AFQMC on cohesion (against r²SCAN+rVV10) run on Ag2 Ga1 I1 O6 in R3 finished: ΔE_coh (AFQMC − DFT) = -0.18 eV/atom
AFQMC on cohesion (against r²SCAN) run on Be2 C1 N2 O1 in P4̄m2 finished: ΔE_coh (AFQMC − DFT) = -0.11 eV/atom